Computed values

compound  space group  case  method  remark  result  measured
Sr2NH  R-3m, #166  +1.2% [11-20] uniaxial strain  PBEsol on HSE06 bands + spin-orbit coupling  -  directionally averaged electron mobility at 300 K 62.99 cm²/Vs; electron mobility parallel to the applied stress at 300 K 72.75 cm²/Vs; mean electron mobility transverse to the applied stress at 300 K 58.11 cm²/Vs  -
ZrSiC2  P3m1, #156  -  PET-MAD-S 1.6 (machine-learned potential)  doubtful  orientation-averaged phonon thermal conductivity at 300 K 59.34 W/m-K; in-plane (⊥ c) lattice thermal conductivity at 300 K 61.51 W/m-K; lattice thermal conductivity in the c direction at 300 K 55.00 W/m-K; isotropic average of the lattice thermal conductivity tensor at 300 K in the absence of isotopic disorder 65.76 W/m-K  -
AlB2-type LuB2  -  -  r2SCAN meta-GGA  -  calculated band gap 0.00 eV  -
beta-Sn  I4_1/amd, #141  pressurized to 3 GPa  DFT (PBEsol)  -  bulk modulus 70 GPa  Sn (I41/amd) at ambient pressure: bulk modulus = 53 GPa